ordered Al<sub>1.5</sub>Ga<sub>0.5</sub>O<sub>3</sub> [Cm], under biaxial strain of +1.5% in the (010) plane
functional: PET-OMAD-S (machine-learned potential)
volume: 10.0 Å^3/atom

Nb2W3 [I4/mmm]
functional: GGA-PBEsol
volume: 16.3 Å^3/atom

ordered Tl<sub>2</sub>Ge<sub>0.5</sub>Sn<sub>0.5</sub>F<sub>6</sub> [P-3m1]
functional: MACE-MPA-0 (machine-learned potential)
bulk modulus K: 25 GPa

cristobalite-type AlPO4 [I-4]
functional: r2SCAN meta-GGA
Debye temperature from elastic wave velocities: 422.9 K
expt.: AlPO4 (α-quartz type, P3121): Debye temperature = 492.5 K (298 K, from elastic constants, ultrasonic pulse)